Calculated properties

[PBEsol] BaNaP [#189]: orientationally averaged effective hole mass (harmonic average) = 0.312 m₀, G_Hill = 24.00 GPa, polycrystalline Young's modulus (Hill) = 59.04 GPa, single-crystal elastic constant C11 = 61.70 GPa, single-crystal elastic constant C12 = 20.50 GPa
[PBEsol+SOC] Ca2Se3Sr [#164]: orientationally averaged effective hole mass (harmonic average) = 0.377 m₀
[PBEsol] Al2InN4Y [#82] (remark: doubtful): orientationally averaged effective hole mass (harmonic average) = 1.341 m₀
[r2SCAN] ordered CsHgBrI0.5Cl1.5 [#6] (remark: doubtful): orientationally averaged effective hole mass (harmonic average) = 1.637 m₀
[r2SCAN] Pt3SiSn2Ti3 [#156]: orientationally averaged effective hole mass (harmonic average) = 0.738 m₀
[HSE06] ordered Ga2Si0.5Ge0.5Se [#82]: orientationally averaged effective hole mass (harmonic average) = 0.181 m₀, G_Hill = 36.42 GPa, polycrystalline Young's modulus (Hill) = 90.99 GPa, highest Gamma-point phonon wavenumber of the calculated cell = 395.9 cm^-1, Ga2SiSe–Ga2GeSe mixing energy (I-42d endmembers as reference) = 0.437 meV/atom, Poisson's ratio (Voigt–Reuss–Hill average) = 0.249
[r²SCAN+D3(BJ)-ATM] ZrHf2O6 [Cm]: orientationally averaged effective hole mass (harmonic average) = 2.620 m₀
[r2SCAN] CaGa2N3PSi [#8]: orientationally averaged effective hole mass (harmonic average) = 1.429 m₀, highest Gamma-point phonon wavenumber of the calculated cell = 796.0 cm^-1